Relaxed structures from a DFT study of interstitial H near the interface of SiO2 on 4H-SiC(11-20)

They can include metastable forms and reference structures, such as a clean host or a free molecule. Learned potentials proposed many of the starting structures, and made any amorphous part.

A periodic cell (C80H5O57Si106, charge +1), relaxed in r2SCAN:
248
Lattice="10.6618 0 0 0 10.0772 0 0.455 0.5969 26.1351" pbc="T T T"
C 8.104 2.117 0.529
Si 2.802 0.159 0.632
C 2.797 2.08 0.634
C 4.556 7.072 0.649
C 6.421 9.519 0.61
Si 8.123 0.213 0.708
Si 4.577 5.18 0.709
C 10.052 7.222 0.73
Si 6.348 7.623 0.652
Si 1.004 2.634 0.79
Si 6.33 2.725 0.768
C 0.935 4.531 0.786
C 6.343 4.597 0.816
Si 9.926 5.354 0.782
C 1.087 9.512 0.76
Si 1.175 7.668 0.888
Si 9.022 2.729 2.141
Si 5.457 0.147 2.159
Si 0.13 0.169 2.224
Si 3.7 2.668 2.198
C 3.694 4.551 2.238
C 7.279 7.106 2.213
Si 3.729 7.708 2.243
Si 9.054 7.77 2.224
C 3.685 9.612 2.197
C 9.019 9.656 2.226
C 5.466 2.036 2.26
C 0.114 2.051 2.276
C 9.035 4.62 2.268
Si 1.922 5.162 2.285
Si 7.258 5.223 2.304
C 1.993 7.03 2.368
Si 2.817 0.161 3.746
C 8.144 2.083 3.727
C 6.372 9.611 3.723
Si 8.141 0.19 3.755
C 2.807 2.054 3.753
Si 1.026 2.675 3.794
Si 6.364 2.677 3.78
C 1.033 4.556 3.817
C 6.365 4.567 3.812
Si 4.595 5.195 3.774
Si 9.927 5.209 3.799
C 4.628 7.094 3.768
C 9.931 7.11 3.776
Si 1.052 7.715 3.817
Si 6.395 7.728 3.756
C 1.043 9.604 3.762
Si 0.155 0.16 5.302
Si 5.487 0.159 5.28
C 0.149 2.05 5.325
C 5.485 2.051 5.319
Si 3.708 2.675 5.291
Si 9.038 2.686 5.289
C 3.711 4.565 5.315
C 9.042 4.572 5.33
Si 1.937 5.196 5.329
Si 7.266 5.2 5.327
C 1.946 7.09 5.341
C 7.277 7.097 5.303
Si 3.723 7.715 5.299
Si 9.047 7.727 5.307
C 3.712 9.603 5.29
C 9.036 9.617 5.298
Si 8.158 0.162 6.836
C 2.825 2.05 6.837
C 8.156 2.056 6.844
Si 1.047 2.676 6.848
Si 6.381 2.676 6.849
Si 4.611 5.195 6.843
C 4.616 7.088 6.835
C 9.944 7.096 6.847
Si 6.39 7.717 6.833
C 1.052 9.604 6.844
C 6.382 9.605 6.829
Si 2.829 10.232 6.829
C 1.054 4.564 6.867
C 6.385 4.565 6.865
Si 9.941 5.199 6.853
Si 1.059 7.716 6.858
C 0.164 2.05 8.389
C 5.499 2.049 8.398
Si 3.724 2.672 8.362
Si 9.052 2.677 8.383
C 3.728 4.559 8.389
C 9.059 4.564 8.393
Si 1.953 5.195 8.389
Si 7.286 5.196 8.386
C 1.957 7.088 8.391
C 7.288 7.09 8.375
Si 3.732 7.709 8.363
Si 9.062 7.717 8.378
C 3.724 9.597 8.371
C 9.051 9.606 8.38
Si 0.166 10.234 8.378
Si 5.5 10.23 8.37
C 2.832 2.035 9.901
C 8.166 2.05 9.941
Si 1.052 2.675 9.913
Si 6.399 2.672 9.929
C 1.075 4.561 9.935
C 6.405 4.56 9.936
Si 4.633 5.19 9.91
Si 9.959 5.194 9.917
C 4.635 7.079 9.894
C 9.963 7.089 9.917
Si 1.074 7.711 9.919
Si 6.41 7.711 9.905
C 1.058 9.601 9.923
C 6.392 9.6 9.916
Si 2.835 10.216 9.903
Si 8.169 10.232 9.917
Si 3.746 2.662 11.387
C 7.326 7.087 11.442
Si 3.751 7.689 11.414
C 3.735 9.579 11.445
C 5.514 2.045 11.495
C 10.826 2.058 11.454
Si 9.057 2.675 11.477
C 3.748 4.538 11.465
C 9.084 4.561 11.463
Si 1.973 5.194 11.463
Si 7.311 5.192 11.456
C 1.978 7.082 11.454
Si 9.098 7.721 11.453
C 9.054 9.61 11.46
Si 5.502 10.224 11.45
Si 10.833 10.234 11.457
C 2.779 1.989 12.905
C 4.699 7.016 12.9
Si 1.047 2.694 12.973
Si 6.435 2.668 13.04
C 6.436 4.548 13.028
C 1.133 4.59 13.035
Si 4.675 5.157 12.976
Si 9.996 5.215 12.975
C 10 7.097 12.997
Si 1.118 7.716 13.002
Si 6.446 7.718 12.957
C 1.057 9.591 13
C 6.365 9.613 12.992
Si 2.824 10.169 12.974
Si 8.151 10.22 13.003
C 8.188 2.042 13.08
Si 3.771 2.708 14.159
Si 3.894 7.635 14.402
C 10.863 2.01 14.466
C 9.102 4.602 14.499
Si 7.356 5.277 14.502
C 7.32 7.139 14.51
C 2.109 7.162 14.541
Si 9.084 7.7 14.527
C 3.767 9.477 14.468
C 9.055 9.555 14.475
Si 10.77 10.218 14.503
C 5.385 1.998 14.62
Si 9.147 2.728 14.559
Si 1.996 5.286 14.608
Si 5.495 10.161 14.574
C 3.766 4.457 14.652
H 0.722 2.336 15.376
H 8.575 9.927 15.389
O 4.796 7.213 15.729
O 0.976 4.927 15.833
O 9.803 6.94 15.834
O 6.234 9.428 15.841
O 3.093 9.479 15.784
O 5.536 2.629 15.919
O 6.503 4.954 15.858
Si 10.045 5.322 15.939
O 0.615 9.461 15.862
Si 6.332 7.777 15.977
Si 1.819 8.386 15.963
O 8.652 2.368 16.085
Si 5.077 4.226 16.06
O 9.522 4.596 17.281
O 1.686 7.56 17.33
Si 9.41 2.965 17.408
O 6.937 7.413 17.43
O 10.883 2.283 17.485
O 4.499 4.564 17.504
H 0.686 2.173 18.324
O 8.549 2.628 18.699
Si 1.738 7.755 18.937
Si 7.161 8.047 18.919
O 8.605 8.785 18.933
Si 4.577 4.201 19.08
O 3.31 8.025 19.191
O 5.865 8.995 19.159
O 3.801 2.826 19.292
O 0.629 8.882 19.307
O 6.108 4.029 19.544
O 3.731 10.429 19.564
O 1.427 6.428 19.817
Si 4.401 9.008 19.845
O 3.82 5.333 19.923
Si 9.827 9.227 19.919
O 9.674 0.729 20.14
O 7.202 6.981 20.12
Si 3.224 1.685 20.249
Si 8.994 2.168 20.177
O 1.614 1.893 20.253
O 10.098 3.179 20.797
Si 2.491 5.662 20.79
O 7.606 2.262 20.984
Si 6.727 3.621 20.994
Si 0.94 2.934 21.314
O 1.763 4.327 21.324
O 9.732 8.566 21.377
O 4.532 8.662 21.412
O 7.656 4.832 21.476
Si 7.169 6.356 21.615
O 3.649 1.686 21.8
O 5.518 3.409 22.018
O 3.007 6.577 22.029
O 5.66 6.42 22.188
Si 4.377 7.38 22.391
O 8.161 7.041 22.683
Si 4.853 2.146 22.761
O 1.01 2.291 22.806
Si 8.998 8.412 22.802
O 5.865 0.929 22.98
O 7.972 9.606 23.128
Si 7.159 0.678 23.92
O 4.38 7.911 23.907
O 10.144 8.312 23.946
O 8.047 2.034 23.952
O 10.028 3.762 24.047
O 4.351 2.667 24.181
Si 0.847 3.134 24.18
O 2.196 4.046 24.36
O 7.588 4.568 24.439
Si 8.634 3.306 24.756
Si 3.583 3.647 25.178
Si 3.957 8.355 25.386
Si 10.312 8.986 25.399
O 6.463 10.463 25.382
O 4.335 5.055 25.524
Si 7.774 5.795 25.509
O 7.456 7.417 25.456
O 0.981 9.957 25.53
O 3.869 9.992 25.494
O 9.159 10.119 25.524
O 0.753 2.452 25.651
H 6.015 2.886 25.737
O 9.384 5.644 25.681
O 2.473 7.736 25.708
H 1.913 5.52 26.047

A periodic cell (C80H5O57Si106, net moment 1 μB), relaxed in r2SCAN:
248
Lattice="10.6618 0 0 0 10.0772 0 0.455 0.5969 26.1351" pbc="T T T"
C 8.099 2.123 0.517
Si 2.797 0.165 0.623
C 2.793 2.086 0.619
C 4.55 7.078 0.637
Si 6.342 7.629 0.643
C 6.415 9.525 0.6
Si 8.117 0.219 0.7
Si 4.571 5.186 0.7
C 10.047 7.229 0.72
C 1.082 9.519 0.75
Si 0.999 2.639 0.777
Si 6.325 2.731 0.759
C 0.929 4.537 0.773
C 6.337 4.603 0.805
Si 9.92 5.36 0.773
Si 1.17 7.675 0.879
Si 9.016 2.735 2.133
Si 0.124 0.175 2.216
Si 5.451 0.154 2.151
C 5.46 2.042 2.247
Si 3.693 2.674 2.188
C 3.688 4.557 2.226
C 7.272 7.112 2.202
Si 3.723 7.714 2.235
Si 9.048 7.776 2.217
C 3.679 9.619 2.186
C 9.014 9.662 2.215
C 0.109 2.058 2.263
C 9.029 4.626 2.256
Si 1.915 5.168 2.276
Si 7.252 5.229 2.296
C 1.987 7.037 2.357
Si 2.81 0.168 3.74
Si 8.135 0.197 3.749
C 2.8 2.061 3.739
C 8.137 2.09 3.714
Si 6.388 7.734 3.749
C 6.365 9.618 3.712
Si 1.019 2.682 3.785
Si 6.357 2.684 3.773
C 1.026 4.563 3.805
C 6.358 4.574 3.8
Si 4.588 5.202 3.767
Si 9.919 5.216 3.792
C 4.622 7.101 3.757
C 9.925 7.117 3.765
Si 1.046 7.721 3.81
C 1.036 9.611 3.75
Si 0.148 0.167 5.297
Si 5.479 0.166 5.275
C 0.141 2.057 5.311
C 5.478 2.059 5.306
Si 3.7 2.682 5.285
Si 9.03 2.693 5.283
C 3.703 4.573 5.303
C 9.034 4.58 5.318
Si 1.929 5.203 5.323
Si 7.258 5.207 5.321
C 1.938 7.098 5.33
C 7.269 7.104 5.292
Si 3.716 7.723 5.294
Si 9.039 7.734 5.301
C 3.705 9.611 5.279
C 9.029 9.625 5.287
Si 2.821 0.164 6.826
Si 8.149 0.17 6.831
C 2.817 2.058 6.823
C 8.147 2.064 6.83
Si 1.04 2.683 6.841
Si 6.372 2.683 6.845
Si 4.602 5.202 6.839
Si 9.932 5.206 6.847
C 4.608 7.097 6.824
C 9.936 7.103 6.836
Si 6.382 7.724 6.829
C 1.043 9.611 6.833
C 6.374 9.612 6.818
C 1.045 4.571 6.854
C 6.376 4.572 6.853
Si 1.051 7.724 6.853
C 0.155 2.058 8.373
C 5.49 2.057 8.384
Si 3.713 2.679 8.362
Si 9.042 2.684 8.377
C 3.719 4.568 8.377
C 9.049 4.572 8.38
Si 1.945 5.203 8.384
Si 7.274 5.203 8.383
C 1.948 7.097 8.379
C 7.278 7.098 8.364
Si 3.724 7.718 8.361
Si 9.052 7.725 8.373
C 3.714 9.606 8.362
C 9.042 9.614 8.369
Si 0.158 10.242 8.375
Si 5.49 10.24 8.367
C 2.828 2.049 9.888
C 8.154 2.059 9.924
Si 1.052 2.682 9.903
Si 6.382 2.679 9.93
C 1.064 4.57 9.92
C 6.394 4.568 9.922
Si 4.619 5.194 9.914
Si 9.949 5.201 9.911
C 4.624 7.088 9.883
C 9.954 7.098 9.905
Si 1.066 7.72 9.915
Si 6.398 7.72 9.901
C 1.049 9.609 9.913
C 6.381 9.609 9.906
Si 2.827 10.232 9.905
Si 8.157 10.241 9.913
C 10.814 2.067 11.431
Si 3.722 2.666 11.42
C 9.071 4.569 11.447
C 1.968 7.09 11.44
C 7.314 7.095 11.428
Si 3.743 7.7 11.414
Si 9.085 7.729 11.446
C 3.721 9.589 11.442
C 9.043 9.618 11.45
Si 5.487 10.241 11.449
C 5.5 2.056 11.48
Si 9.044 2.681 11.469
C 3.737 4.548 11.452
Si 1.97 5.199 11.456
Si 7.293 5.196 11.454
Si 10.823 10.245 11.456
C 2.788 2.015 12.889
C 4.688 7.02 12.887
Si 6.425 7.728 12.944
C 8.157 2.054 13.047
Si 1.072 2.704 12.954
C 1.121 4.6 13.019
C 6.419 4.559 13.012
Si 4.637 5.142 13.002
Si 9.99 5.218 12.959
C 9.99 7.103 12.982
Si 1.11 7.722 12.994
C 1.046 9.594 12.992
C 6.352 9.62 12.983
Si 2.806 10.21 12.976
Si 8.135 10.233 12.997
Si 6.388 2.675 13.051
C 10.761 1.98 14.33
Si 3.595 2.575 14.428
Si 3.884 7.648 14.385
Si 9.105 2.744 14.524
C 9.086 4.614 14.479
Si 7.334 5.286 14.483
C 7.31 7.148 14.492
C 2.099 7.163 14.524
Si 9.072 7.703 14.512
C 3.755 9.491 14.471
C 9.044 9.556 14.469
Si 10.762 10.216 14.5
C 5.385 2.016 14.567
C 3.764 4.473 14.601
Si 2.017 5.277 14.593
Si 5.482 10.196 14.573
H 8.56 9.928 15.381
H 2.871 2.061 15.613
O 4.79 7.222 15.713
O 0.974 4.931 15.81
O 6.487 4.972 15.844
O 9.792 6.939 15.819
O 3.106 9.43 15.807
O 6.227 9.437 15.832
O 5.508 2.656 15.888
Si 10.046 5.32 15.91
Si 1.813 8.373 15.944
O 0.618 9.461 15.854
O 8.597 2.376 16.045
Si 5.043 4.252 16.004
Si 6.321 7.788 15.952
O 10.847 2.22 17.347
Si 9.402 2.955 17.341
O 9.53 4.587 17.256
O 1.668 7.549 17.319
O 6.929 7.427 17.414
O 4.492 4.582 17.475
H 0.767 2.253 18.113
O 8.574 2.624 18.662
Si 1.739 7.751 18.915
Si 7.16 8.058 18.895
O 8.609 8.792 18.924
Si 4.583 4.207 19.035
O 3.314 8.021 19.173
O 5.869 9.009 19.156
O 3.816 2.827 19.271
O 0.637 8.879 19.306
O 6.113 4.038 19.516
O 3.723 10.428 19.554
O 1.435 6.428 19.808
Si 4.399 9.01 19.825
O 3.83 5.326 19.911
Si 9.833 9.233 19.903
O 9.684 0.734 20.133
Si 9.011 2.176 20.14
O 7.2 6.994 20.104
Si 3.231 1.694 20.228
O 1.624 1.902 20.241
O 10.105 3.189 20.776
Si 2.503 5.661 20.772
O 7.621 2.274 20.948
Si 6.736 3.628 20.959
Si 0.946 2.94 21.295
O 1.769 4.332 21.318
O 9.734 8.576 21.367
O 4.526 8.666 21.398
O 7.659 4.842 21.453
Si 7.172 6.364 21.594
O 3.659 1.697 21.781
O 5.537 3.415 21.997
O 3.014 6.573 22.017
O 5.666 6.431 22.18
Si 4.379 7.385 22.376
Si 4.861 2.16 22.74
O 8.164 7.045 22.666
O 1.006 2.298 22.79
Si 8.998 8.418 22.787
O 5.867 0.938 22.969
O 7.969 9.609 23.12
Si 7.159 0.685 23.909
O 8.049 2.04 23.94
O 4.374 7.918 23.894
O 10.139 8.319 23.937
O 10.025 3.77 24.036
O 4.355 2.684 24.159
Si 0.844 3.14 24.164
O 2.193 4.052 24.347
O 7.586 4.574 24.427
Si 8.632 3.312 24.747
Si 3.582 3.652 25.164
O 7.45 7.423 25.445
Si 3.952 8.361 25.374
Si 10.306 8.992 25.39
O 6.46 10.471 25.37
O 4.33 5.062 25.513
Si 7.769 5.801 25.499
O 0.974 9.963 25.519
O 3.863 9.998 25.482
O 9.153 10.125 25.515
O 0.75 2.458 25.635
H 6.013 2.894 25.725
O 9.379 5.653 25.67
O 2.467 7.744 25.696
H 1.907 5.526 26.035

A periodic cell (C80H5O57Si106, net moment 1 μB), relaxed in r2SCAN:
248
Lattice="10.6618 0 0 0 10.0772 0 0.455 0.5969 26.1351" pbc="T T T"
C 8.1 2.122 0.52
Si 2.799 0.164 0.622
C 2.796 2.086 0.618
C 4.55 7.078 0.64
Si 6.342 7.629 0.645
C 6.417 9.525 0.603
Si 8.119 0.219 0.702
Si 4.571 5.186 0.702
C 10.048 7.229 0.725
Si 1.002 2.64 0.779
Si 6.327 2.731 0.76
C 0.93 4.538 0.776
C 6.337 4.603 0.807
Si 9.92 5.361 0.776
C 1.083 9.519 0.751
Si 1.171 7.675 0.88
Si 9.017 2.735 2.134
Si 0.125 0.176 2.217
Si 5.451 0.154 2.152
C 5.46 2.043 2.249
Si 3.694 2.674 2.188
C 3.688 4.558 2.228
C 7.273 7.112 2.205
Si 3.724 7.715 2.236
Si 9.049 7.777 2.219
C 3.679 9.619 2.187
C 9.015 9.663 2.218
C 0.11 2.059 2.265
C 9.029 4.626 2.259
Si 1.915 5.168 2.278
Si 7.252 5.229 2.297
C 1.987 7.037 2.359
Si 2.81 0.169 3.74
Si 8.134 0.198 3.749
C 2.8 2.062 3.74
C 8.137 2.091 3.715
C 6.365 9.619 3.713
Si 1.018 2.683 3.786
Si 6.356 2.685 3.773
C 1.025 4.564 3.807
C 6.357 4.575 3.802
Si 4.587 5.203 3.768
Si 9.919 5.216 3.794
C 4.621 7.101 3.759
C 9.924 7.118 3.768
Si 1.045 7.723 3.811
Si 6.388 7.735 3.75
C 1.036 9.612 3.752
Si 0.147 0.169 5.297
Si 5.478 0.167 5.275
C 0.14 2.059 5.313
C 5.476 2.06 5.308
Si 3.698 2.684 5.285
Si 9.029 2.694 5.283
C 3.702 4.574 5.305
C 9.032 4.581 5.32
Si 1.928 5.204 5.324
Si 7.256 5.209 5.322
C 1.937 7.099 5.332
C 7.267 7.105 5.294
Si 3.714 7.724 5.295
Si 9.038 7.735 5.302
C 3.703 9.612 5.281
C 9.027 9.626 5.288
Si 2.819 0.165 6.826
Si 8.147 0.172 6.831
C 2.815 2.06 6.824
C 8.145 2.066 6.831
Si 1.037 2.685 6.842
Si 6.369 2.685 6.845
Si 4.599 5.204 6.841
Si 9.93 5.208 6.848
C 4.605 7.099 6.826
C 9.934 7.105 6.838
Si 6.379 7.726 6.83
C 1.041 9.613 6.835
C 6.371 9.614 6.82
C 1.043 4.573 6.856
C 6.373 4.574 6.855
Si 1.049 7.726 6.854
C 0.152 2.061 8.375
C 5.487 2.059 8.386
Si 3.71 2.681 8.362
Si 9.039 2.686 8.377
C 3.716 4.57 8.379
C 9.046 4.575 8.381
Si 1.941 5.205 8.386
Si 7.271 5.205 8.384
C 1.945 7.099 8.382
C 7.275 7.1 8.366
Si 3.72 7.72 8.362
Si 9.049 7.727 8.374
C 3.711 9.608 8.364
C 9.039 9.617 8.37
Si 0.155 10.245 8.376
Si 5.487 10.242 8.368
C 2.824 2.051 9.89
C 8.15 2.062 9.924
Si 1.048 2.685 9.904
Si 6.378 2.682 9.931
C 1.06 4.573 9.923
C 6.389 4.57 9.924
Si 4.615 5.197 9.915
Si 9.945 5.204 9.91
C 4.62 7.09 9.886
C 9.95 7.101 9.905
Si 1.062 7.723 9.916
Si 6.394 7.722 9.902
C 1.045 9.612 9.915
C 6.376 9.611 9.908
Si 2.823 10.235 9.905
Si 8.153 10.244 9.912
C 10.809 2.07 11.433
Si 3.716 2.669 11.42
C 9.066 4.573 11.447
C 1.964 7.094 11.444
C 7.309 7.098 11.43
Si 3.739 7.703 11.416
Si 9.079 7.733 11.444
C 3.717 9.592 11.443
Si 5.482 10.244 11.45
C 5.494 2.059 11.481
Si 9.039 2.684 11.468
C 3.731 4.551 11.454
Si 1.965 5.203 11.458
Si 7.287 5.2 11.455
C 9.038 9.622 11.45
Si 10.818 10.248 11.456
C 2.781 2.018 12.891
C 4.682 7.023 12.891
Si 6.42 7.732 12.946
C 8.151 2.059 13.046
Si 1.065 2.707 12.955
C 1.114 4.605 13.023
C 6.412 4.562 13.014
Si 4.631 5.146 13.003
Si 9.983 5.224 12.956
C 9.984 7.108 12.98
Si 1.105 7.725 12.996
C 1.041 9.598 12.994
C 6.347 9.624 12.984
Si 2.801 10.212 12.976
Si 8.129 10.238 12.996
Si 6.382 2.678 13.051
C 10.754 1.986 14.335
Si 3.592 2.58 14.424
Si 3.879 7.649 14.39
Si 9.095 2.751 14.523
C 9.079 4.622 14.475
Si 7.326 5.291 14.484
C 2.09 7.165 14.531
C 7.305 7.152 14.494
Si 9.065 7.711 14.506
C 3.749 9.492 14.472
C 9.038 9.563 14.468
Si 10.756 10.219 14.501
C 5.378 2.018 14.568
C 3.756 4.476 14.606
Si 2.009 5.28 14.597
Si 5.477 10.197 14.574
H 8.552 9.931 15.38
H 2.866 2.067 15.612
O 4.787 7.226 15.718
O 0.961 4.912 15.82
O 6.481 4.974 15.844
O 9.799 6.954 15.81
O 3.099 9.437 15.806
O 6.223 9.44 15.833
O 5.502 2.656 15.889
Si 10.028 5.337 15.905
O 0.612 9.469 15.858
O 8.577 2.394 16.042
Si 5.039 4.252 16.009
Si 6.319 7.792 15.958
Si 1.808 8.38 15.952
H 0.97 2.899 17.052
Si 9.409 2.986 17.322
O 9.488 4.623 17.252
O 1.67 7.548 17.32
O 10.907 2.361 17.38
O 6.939 7.428 17.413
O 4.482 4.57 17.48
O 8.63 2.545 18.633
Si 1.753 7.738 18.921
Si 7.173 8.053 18.899
O 8.624 8.78 18.929
Si 4.584 4.19 19.043
O 3.326 8.016 19.17
O 5.883 9.003 19.155
O 3.791 2.827 19.281
O 0.647 8.855 19.321
O 6.12 4.007 19.5
O 3.752 10.425 19.552
O 1.456 6.404 19.798
Si 4.413 9.004 19.826
O 3.857 5.322 19.922
Si 9.846 9.209 19.92
Si 9.049 2.152 20.133
O 7.203 6.99 20.111
O 9.696 0.701 20.184
Si 3.231 1.676 20.236
O 1.632 1.839 20.297
O 10.122 3.179 20.776
Si 2.517 5.641 20.773
O 7.646 2.267 20.921
Si 6.756 3.613 20.944
Si 0.959 2.915 21.297
O 1.792 4.306 21.312
O 7.669 4.835 21.436
O 9.739 8.526 21.372
O 4.539 8.65 21.396
Si 7.173 6.353 21.597
O 3.688 1.683 21.783
O 5.566 3.404 21.993
O 3.017 6.562 22.018
O 5.668 6.414 22.185
Si 4.382 7.373 22.377
Si 4.882 2.156 22.74
O 8.155 7.031 22.683
O 1.005 2.296 22.806
Si 9.001 8.398 22.793
O 5.885 0.933 22.975
O 7.984 9.601 23.122
Si 7.176 0.678 23.912
O 8.064 2.035 23.943
O 4.374 7.911 23.894
O 10.142 8.305 23.945
O 10.029 3.781 24.046
O 4.369 2.693 24.154
Si 0.845 3.144 24.169
O 2.197 4.053 24.353
O 7.586 4.571 24.431
Si 8.636 3.312 24.748
Si 3.588 3.652 25.161
O 7.448 7.423 25.448
Si 3.953 8.359 25.373
Si 10.308 8.989 25.393
O 6.467 10.47 25.372
O 4.332 5.063 25.515
Si 7.768 5.801 25.499
O 0.974 9.962 25.521
O 3.866 9.996 25.483
O 9.154 10.122 25.518
O 0.75 2.46 25.64
H 6.014 2.892 25.727
O 9.377 5.656 25.674
O 2.468 7.743 25.699
H 1.908 5.526 26.037

A periodic cell (C80H5O57Si106, charge -1), relaxed in r2SCAN:
248
Lattice="10.6618 0 0 0 10.0772 0 0.455 0.5969 26.1351" pbc="T T T"
C 8.101 2.126 0.523
Si 2.801 0.168 0.624
C 2.796 2.09 0.621
C 4.551 7.082 0.638
Si 6.344 7.633 0.648
C 6.419 9.528 0.608
Si 8.121 0.222 0.707
Si 4.573 5.19 0.705
C 10.05 7.233 0.725
Si 1.003 2.645 0.784
Si 6.328 2.735 0.763
C 0.931 4.542 0.779
C 6.34 4.607 0.809
Si 9.922 5.365 0.78
C 1.084 9.523 0.752
Si 1.173 7.679 0.883
Si 9.018 2.739 2.139
Si 0.128 0.179 2.221
Si 5.453 0.158 2.157
C 5.462 2.047 2.249
Si 3.695 2.678 2.193
C 3.69 4.562 2.229
C 7.275 7.116 2.205
Si 3.726 7.719 2.238
Si 9.051 7.781 2.223
C 3.682 9.623 2.187
C 9.017 9.667 2.22
C 0.111 2.062 2.266
C 9.031 4.63 2.261
Si 1.917 5.172 2.283
Si 7.254 5.233 2.301
C 1.989 7.042 2.359
Si 2.812 0.173 3.744
C 2.802 2.066 3.739
C 8.138 2.095 3.716
C 6.367 9.623 3.714
Si 8.137 0.202 3.754
Si 1.02 2.687 3.791
Si 6.358 2.688 3.778
C 1.028 4.568 3.808
C 6.36 4.579 3.803
Si 4.589 5.207 3.773
Si 9.921 5.22 3.799
C 4.624 7.106 3.758
C 9.927 7.122 3.767
Si 1.048 7.726 3.815
Si 6.391 7.739 3.755
C 1.039 9.616 3.752
Si 0.15 0.173 5.302
Si 5.481 0.171 5.281
C 0.142 2.063 5.313
C 5.479 2.064 5.306
Si 3.7 2.687 5.29
Si 9.031 2.698 5.29
C 3.705 4.578 5.305
C 9.035 4.585 5.32
Si 1.931 5.208 5.331
Si 7.259 5.212 5.329
C 1.94 7.103 5.331
C 7.27 7.109 5.293
Si 3.718 7.728 5.299
Si 9.041 7.739 5.307
C 3.706 9.616 5.28
C 9.03 9.63 5.288
Si 2.822 0.17 6.832
Si 8.15 0.176 6.837
C 2.818 2.064 6.821
C 8.147 2.069 6.83
Si 1.04 2.688 6.849
Si 4.602 5.208 6.848
C 4.609 7.103 6.824
C 9.937 7.109 6.836
Si 6.382 7.73 6.835
C 1.044 9.617 6.833
C 6.374 9.618 6.818
Si 6.371 2.689 6.851
C 1.046 4.577 6.856
C 6.376 4.578 6.854
Si 9.933 5.212 6.855
Si 1.053 7.73 6.859
C 0.155 2.065 8.374
C 5.489 2.064 8.382
Si 3.712 2.684 8.37
Si 9.042 2.689 8.386
C 3.719 4.574 8.378
C 9.049 4.578 8.381
Si 1.945 5.207 8.394
Si 7.273 5.208 8.392
C 1.948 7.103 8.379
C 7.278 7.104 8.363
Si 3.724 7.725 8.368
Si 9.052 7.731 8.378
C 3.714 9.613 8.362
C 9.042 9.62 8.368
Si 0.159 10.249 8.381
Si 5.489 10.246 8.374
C 2.83 2.059 9.886
C 8.152 2.066 9.924
Si 1.053 2.686 9.914
Si 6.378 2.684 9.938
C 1.062 4.575 9.923
C 6.392 4.574 9.924
Si 4.616 5.2 9.926
Si 9.949 5.207 9.918
C 4.623 7.094 9.882
C 9.954 7.104 9.902
Si 1.067 7.727 9.921
Si 6.396 7.726 9.906
C 1.05 9.616 9.909
C 6.379 9.615 9.905
Si 2.829 10.246 9.914
Si 8.154 10.249 9.916
C 10.811 2.073 11.431
C 9.068 4.576 11.447
C 1.969 7.096 11.44
C 7.313 7.1 11.425
Si 3.744 7.712 11.421
Si 9.081 7.737 11.445
C 3.718 9.599 11.444
C 9.041 9.625 11.445
C 5.502 2.063 11.474
Si 3.719 2.671 11.45
Si 9.044 2.687 11.477
C 3.736 4.557 11.455
Si 1.971 5.201 11.468
Si 7.287 5.199 11.465
Si 5.481 10.252 11.456
Si 10.823 10.254 11.454
C 2.792 2.025 12.89
C 4.689 7.033 12.881
Si 6.419 7.742 12.94
Si 1.079 2.688 12.956
C 1.116 4.599 13.023
C 6.413 4.563 13.017
Si 4.625 5.143 13.024
Si 9.992 5.224 12.96
C 9.988 7.111 12.973
Si 1.11 7.73 12.994
C 1.045 9.601 12.983
C 6.351 9.63 12.981
Si 2.807 10.241 12.989
Si 8.127 10.249 12.993
C 8.161 2.068 13.054
Si 6.369 2.673 13.067
C 10.826 2.02 14.427
Si 3.881 7.654 14.385
Si 9.127 2.745 14.527
C 9.084 4.623 14.479
Si 7.324 5.295 14.488
C 2.088 7.167 14.521
C 7.313 7.16 14.481
Si 9.068 7.723 14.493
C 3.752 9.496 14.478
C 9.046 9.574 14.454
Si 10.762 10.234 14.478
C 5.386 2.021 14.563
Si 3.476 2.475 14.626
C 3.769 4.506 14.599
Si 2.035 5.272 14.599
Si 5.475 10.22 14.579
H 0.739 2.327 15.305
H 8.56 9.941 15.367
O 4.791 7.234 15.712
O 5.632 2.697 15.841
O 0.966 4.932 15.82
O 9.8 6.972 15.801
O 3.117 9.403 15.826
O 6.232 9.441 15.83
O 0.619 9.477 15.837
O 6.468 5.03 15.851
Si 10.039 5.356 15.895
Si 6.321 7.793 15.94
Si 1.807 8.38 15.936
Si 5.038 4.245 15.975
O 8.655 2.401 16.073
H 1.032 2.862 17.271
O 9.498 4.667 17.259
O 1.651 7.555 17.316
Si 9.423 3.036 17.364
O 6.94 7.433 17.405
O 4.501 4.562 17.468
O 10.906 2.415 17.593
O 8.584 2.628 18.659
Si 1.747 7.747 18.908
Si 7.173 8.052 18.883
O 8.625 8.778 18.927
Si 4.579 4.192 19.02
O 3.319 8.027 19.167
O 5.886 9.002 19.161
O 3.764 2.845 19.289
O 0.648 8.868 19.327
O 6.103 3.996 19.519
O 3.766 10.437 19.556
O 1.454 6.417 19.799
Si 4.413 9.008 19.817
O 3.859 5.332 19.906
Si 9.844 9.23 19.905
O 9.678 0.723 20.143
Si 9.035 2.177 20.129
O 7.206 6.99 20.1
Si 3.229 1.682 20.235
O 1.628 1.824 20.317
O 10.117 3.181 20.799
Si 2.521 5.644 20.758
O 7.644 2.27 20.947
Si 6.749 3.615 20.955
Si 0.96 2.916 21.298
O 1.794 4.308 21.3
O 7.668 4.84 21.437
O 9.739 8.57 21.373
O 4.531 8.654 21.393
Si 7.178 6.36 21.586
O 3.694 1.694 21.783
O 5.574 3.418 22.026
O 3.023 6.554 22.015
O 5.677 6.429 22.187
Si 4.382 7.376 22.37
Si 4.88 2.163 22.746
O 8.167 7.039 22.667
O 1.013 2.306 22.813
Si 9.002 8.412 22.788
O 5.88 0.937 22.985
O 7.976 9.603 23.133
Si 7.172 0.684 23.918
O 8.064 2.039 23.949
O 4.369 7.913 23.891
O 10.141 8.314 23.944
O 10.03 3.786 24.051
O 4.356 2.687 24.163
Si 0.848 3.153 24.173
O 2.197 4.066 24.359
O 7.589 4.576 24.434
Si 8.637 3.316 24.753
Si 3.586 3.656 25.167
O 7.45 7.427 25.448
Si 3.954 8.361 25.371
Si 10.308 8.993 25.394
O 6.467 10.477 25.378
O 4.336 5.066 25.517
Si 7.77 5.805 25.503
O 0.975 9.967 25.521
O 3.865 9.999 25.483
O 9.155 10.126 25.521
O 0.753 2.466 25.642
H 6.017 2.9 25.728
O 9.38 5.662 25.677
O 2.468 7.748 25.699
H 1.909 5.531 26.041
